Computed values

Compound; Symmetry; Case; Functional; Remark; Defect formation energy [eV]
CuP10; P-1; V_Cu[0], Wyckoff 2i, x = 0.23, y = 0.82, z = 0.75, copper-rich growth; r2SCAN+rVV10; -; 1.46
ZrCuSi2; P4/nmm; neutral Si vacancy, site 2c at 0.25 0.25 0.83, Si-rich; r2SCAN; -; 2.11
β-V2O5; P21/m; neutral V vacancy, site 2e at 0.2 0.25 0.4, V-rich; r2SCAN+rVV10; -; 11.31
LaCu2Si2; I4/mmm; V_Cu[0], copper chemical potential at its upper limit; r2SCAN; -; 1.34
Ca2Rh5B4; Fmmm; V_B[0], boron chemical potential at its upper limit; r2SCAN; -; 1.63
FeCo3Al4; P4/mmm; V_Co[0], 1b position, fractional coordinates (0, 0, 0.5), cobalt-rich conditions; r2SCAN; -; 1.41
TiSe5; Cmcm; V_Ti[0], titanium chemical potential at its upper limit; r2SCAN+rVV10; -; 5.89
Heusler Fe2TiSn; -; V_Sn[0], tin chemical potential at its upper limit; r2SCAN; ends as Fe on Sn's site beside a vacancy of Fe; 1.66
eta-Ti4Cu2O; -; V_Cu[0], copper chemical potential at its upper limit; r2SCAN; -; 1.34
TmRe2; P6_3/mmc; V_Tm[0], thulium chemical potential at its upper limit; r2SCAN; -; 4.73
Gd3BiO7; P-1; V_O[0], Wyckoff 2i, x = 0.29, y = 0.07, z = 0.51, oxygen-rich growth; r2SCAN; -; 1.68
ScCu4Sn; F-43m; V_Sc[0], scandium chemical potential at its upper limit; r2SCAN; -; 0.53